At the EAM (force field) level, Fe$_4$Pt$_3$Pd$_2$ (100) (C2/m) (thickness t = 8.0 Å) shows a surface energy σ of 2.39 J m-2.
According to hybrid DFT (HSE06), Pt$_2$AgB (11$\bar{2}$0) (R3m) (thickness t = 6.0 Å) (remark: doubtful: it includes the strain energy of another functional's geometry) has a surface energy σ of 1.32 J m-2.